Computed values

tetragonal Sc3Co2Pd(110) surface (space group P4/mmm, #123), d_slab = 6.7 Å by BEEF-vdW → net moment 0.07 μB/atom
Li4MgCdCo2N4 (space group Pm) by DFT-PBEsol (remark: not the ground state; doubtful: it relaxed to a cell whose proportions differ from the given one's by over 8%) → net moment 0.36 μB/atom